Crystal	Space group	Case	Theory	Result
AgTe₂	Pa-3, cubic	spin-orbit: if heavy	Eliashberg theory (on r²SCAN's linear response, with PBEsol's spin-orbit correction)	superconducting critical temperature Tc from the isotropic Eliashberg equations 3.0 K; anisotropic Eliashberg Tc with the r2SCAN functional (incl. SOC correction, if any) 3.1 K; electron-phonon coupling strength 0.81; Allen-Dynes logarithmic average frequency ωln (r2SCAN, any SOC correction included) 6.9 meV; linear specific heat coefficient γel (r2SCAN, incl. any SOC correction) 7.79 mJ/(mol K²); clean-limit λL (r2SCAN, SOC-corrected where applicable) 84 nm
RuOs	Pmma	-	r²SCAN	minimum over directions of the r2SCAN phonon-limited resistivity ρ at room temperature 6.90 μΩ cm; ratio of the largest to the smallest principal resistivity calculated with r2SCAN 1.21; phonon-limited resistivity at 77 K from the Ziman formula (r2SCAN) 0.88 μΩ cm; temperature coefficient of resistivity (TCR) due to electron-phonon scattering at room temperature, calculated with r2SCAN 0.377 % per K; Drude relaxation time at room temperature (r2SCAN) 10.6 fs; unscreened plasma frequency ωp from the r²SCAN functional 7.84 eV
Ba₃Rh₂F₁₂	Pn-3m, cubic	element: F	r²SCAN-L	mean ¹⁹F isotropic shielding 552 ppm; range of ¹⁹F NMR shieldings across sites 0 ppm
IrP₂ (iridium diphosphide)	P2₁/c, monoclinic	carriers: holes, per-atom: 0.1	r²SCAN	superconducting Tc at 0.1 holes/atom (r2SCAN) 13.6 K; superconducting critical temperature Tc at a hole doping of 0.1 per atom (anisotropic theory, r2SCAN) 15.8 K; r2SCAN λep at a hole doping of 0.1 h⁺/atom 0.84; logarithmic average phonon frequency ω_log at 0.1 holes per atom in r2SCAN 23.5 meV